At the r²SCAN on r²SCAN+rVV10 geometries level, an O atom (bonded to C, and to Ir of the surface) of intact adsorbed CF3COOH on (2×2) phase of fcc-site O on Ir(111) at 1/4 ML coverage (surface coverage 0.98 nm⁻²) (remark: at best metastable, as a reacted form is lower; a bond of the surface opens) shows a Q_Bader of O (ground state) of -1.07 e, a final-state partial charge on O from Bader analysis, including the charge of the core hole of -0.69 e and an increase in the adsorbate's Bader electron population with the core hole (an overestimate of the charge transfer) of 0.58.
At the HSE06-D3(BJ) on r²SCAN+rVV10 geometries level, an antiparallel bilayer of H-WTe2 on H-MoTe2 in AbA BaB stacking (sites labeled bottom to top, uppercase for anions and lowercase for cations, strained to the same lattice parameter) (remark: not checked against measurements) shows a change in electrostatic potential from the bottom vacuum to the top vacuum of 29.6 mV.
According to RPBE//rev-vdW-DF2, the reaction Pt(PF3)4(g) + 2 SiH3Cl(g) → PtSi(s) + 4 PF3(g) + SiCl2(g) + 3 H2(g) (remark: this method missed its lab check, putting depositions too far uphill) has an electronic energy of reaction of 1.49 eV, a Gibbs free energy of reaction at 200 °C and 1 bar partial pressure of each gas of -2.28 eV, a Gibbs free energy of reaction at 300 °C and 1 bar partial pressure of each gas of -2.98 eV and a Gibbs free energy of reaction at 400 °C and 1 bar partial pressure of each gas of -3.67 eV.
According to r²SCAN+rVV10, an S atom (in F3S; bonded to 3 F, and to 2 Ru of the surface) of reacted SF4 (split into F3S (on Ru) and F (on Ru)) on clean (0001) surface of ruthenium (surface coverage 0.99 nm⁻²) (remark: other products may be lower) has a minimum S–F bond length of 1.63 angstrom, a longest S-F bond distance of 1.69 angstrom, a shortest S(adsorbate)–Ru(surface) bond length of 2.20 angstrom, a length of the longest bond from sulfur to surface ruthenium of 2.32 angstrom and a vertical distance above the highest heavy atom of the adsorbate-free surface of 1.9 angstrom.
According to B2GP-PLYP-D3(BJ)//ωB97X-D3(BJ), gaseous SiF(NHMe) (name: fluoro(methylamido)silicon) (remark: not checked against measurements) has a vertical IP of 9.40 eV and an adiabatic IP of 8.95 eV.
At the rev-vdW-DF2 with spin-orbit coupling level, AbC AcB-stacked antiparallel bilayer SnSe2 (out-of-plane pressure of 4 GPa, stacking labeled bottom to top, anions in uppercase) (remark: not checked against measurements) shows a ⟨φ⟩_top − ⟨φ⟩_bottom (layer averages of the electrostatic potential at the atoms) of 63.7 mV.
At the r2SCAN meta-GGA level, substitutional As on the Si site at the C core of the basal 30° Shockley partial dislocation in silicon carbide (SiC) (P63mc) (4H polytype, Burgers vector 1/3⟨1-100⟩, line along ⟨11-20⟩, glide plane (0001), core structure: glide set, with its core atoms paired along the line, one defect per 12.3 Å of line) (remark: not checked against measurements) shows a core-site defect level (+1/0) above bulk Ev of 1.27 eV and a core-site defect level (0/-1) above bulk Ev of 1.46 eV.
According to HSE06 hybrid DFT, missing oxygen atom in amorphous In-Ga-Zn oxide with In, Ga and Zn in the atomic ratio 3:1:1 (EF at the CBM, referenced to ½O2) (remark: a learned potential made the glass; not checked against measurements; some of its traps are shallow in r2SCAN, and may ionise in a larger cell) has a std. dev. of formation energy over sites, q = 0 of 0.43 eV.
According to RPBE//r²SCAN+rVV10, the reaction C6H9* + H2 → hexyne + H* at a full inhibitor layer of 3-hexyne (bound by hexyne → C6H9* + ½ H2; 2.7 per nm²) on bare copper(111) (1.48 nm² surface unit cell) (remark: r2SCAN+rVV10 missed its lab check on layers' densities and losses) has a reaction energy from the separated reactants to the adsorbed products of -0.81 eV, a ΔE_rxn (separated reactants → separated products) of -1.56 eV and a desorption energy E_des of the gas-phase product of -0.75 eV.
According to r²SCAN+rVV10, wurtzite GaN co-doped with Mg (33.3% of cation sites) and Ta (16.7% of cation sites) (σ = 0, single SQS configuration, Ga24Mg16Ta8N48) has an effective coordination number of Ga of 3.8, a mean bond length around Ga of 1.951 angstrom, an effective coordination number of Ta of 3.9, a mean bond length around Ta of 1.947 angstrom, an effective coordination number of Mg of 3.9 and a mean bond length around Mg of 2.054 angstrom.
At the r²SCAN+rVV10 level, the etch step *GaCl2 + *N + HF(g) + HF(g) → *GaCl2-F + *N-H + HF(g) (HF splitting its H-F bond over GaCl2 and N, with a second HF as the proton's relay) on GaN(0001), with three Cl for every four top Ga atoms (1.05 nm² cell) (remark: not checked against measurements; a higher saddle may lie on the way; other bonds change too; the polar slab has an unscreened field; the saddle covers only a later part of the step) shows a ΔE‡ relative to the adsorbed state of 1.86 eV, a transition-state energy relative to the separated reactants of 0.66 eV and an overall energy barrier, desorption included (largest energy rise from any state to any later state) of 1.86 eV.
At the r2SCAN meta-GGA level, an As dangling bond (backed by one As, one Ga and one In) near the interface of Al2O3 on As-terminated In0.5Ga0.5As(001) (1.3 Å into the In0.5Ga0.5As from interface 1, the upper As-terminated (001) face of In0.5Ga0.5As against Al2O3, total charge +1, reaction: As-H + H in a bond of the channel → bare As + H2) (remark: one path at one site in one model; the bonds that change differ from those named; the reactants have a lower arrangement; a lower spin state wasn't relaxed; not checked against measurements) shows an energy barrier from the initial state to the transition state of 1.60 eV and a reaction energy ΔEr (EFS − EIS) of 0.85 eV.